1. CuNbTaTe4 (Pm): r2SCAN unscreened plasma frequency 2.15 eV, square root of the mean-square Fermi velocity 3.22 ×10⁵ m/s, bulk resistivity × electron mean free path 37.2 ×10⁻¹⁶ Ω m², ω_p,min 1.33 eV, maximum plasma energy ħω_p 3.04 eV, ρ_0λ along the best axis 20.2 ×10⁻¹⁶ Ω m²